{"formula": "HgU₂I₆", "sg": "P3̄1m", "xc": "DFT-HSE06", "computed smallest direct gap [eV]": 2.44}
{"formula": "CuMgMn₄O₈", "sg": "P1", "xc": "r2SCAN+U", "total magnetic moment per atom [Bohr magnetons per atom]": 0.50}
{"formula": "CaYAgTe2Se", "sg": "Cmcm", "xc": "r2SCAN+rVV10 shifted to the HSE06 gap", "static refractive index n(0)": 2.88, "ion-clamped dielectric constant": 8.30, "refractive index n (λ = 589 nm)": 3.37, "long-wavelength birefringence": 0.139, "birefringence Δn at 589 nm": 0.390, "absorption threshold for vertical transitions at α = 1 μm⁻¹ [eV]": 1.99}
{"formula": "Sc₄Cu₂Ga₅", "sg": "P2/m", "xc": "DFT-r2SCAN", "Sc 3d contribution to N(E_F) in states per eV per Sc atom": 1.03, "Cu 3d contribution to N(E_F) in states per eV per Cu atom": 0.11, "Ga 4s contribution to N(E_F) in states per eV per Ga atom": 0.033, "Ga 4p contribution to N(E_F) in states per eV per Ga atom": 0.36}
{"formula": "RbZn2(SeO3)2(OH)", "sg": "P-1", "xc": "DFT-r2SCAN", "∂E_g/∂p [meV/GPa]": -30.6, "computed volume deformation potential of the band gap a_V [eV]": 0.66, "computed volume deformation potential of the minimum direct band gap [eV]": 0.41, "bulk modulus [GPa]": 21.4}
{"formula": "Cs₅OBrCl₂", "sg": "Immm", "xc": "r2SCAN+rVV10", "computed smallest direct gap [eV]": 1.05}
{"formula": "KBaFeO₃", "sg": "Cmce", "xc": "r2SCAN+U", "hole effective mass along the b axis [m_e]": 13, "m_h* along a [m_e]": 15, "hole effective mass along c [m_e]": 15}
{"formula": "Mg₃Ga₂", "sg": "P4/mbm", "xc": "DFT-r2SCAN", "ρ × λ (worst axis) [×10⁻¹⁶ Ω m²]": 15.2}